Calculated properties

crystal, system, functional, remark, result
dissociation of Ru(cyclo[CCHCHCHCHCH])(CHD)* into Ru(CHD)* and cyclo[CCHCHCHCHCH]* on the Ru(0001) surface, "chd: 1,3-cyclohexadiene", r2SCAN+rVV10//rev-vdW-DF2, this method puts whole depositions too far uphill, ΔrE for separately adsorbed species 0.13 eV
gas-phase reaction RuCp2 + Si(OH)3(Si(OH)3) → Ru(Si(OH)3)Cp + Si(OH)3(cyclo[CHCHCHCHCH]), "second reactant: a molecular model of an oxygen vacancy, which is an Si-Si bond; surface modeled: silica", ωB97M-V//ωB97X-D3(BJ), not checked against measurements, 298 K enthalpy of the transition structure for elementary step 2 of 2 on the singlet PES relative to infinitely separated reactants 125.4 kJ mol⁻¹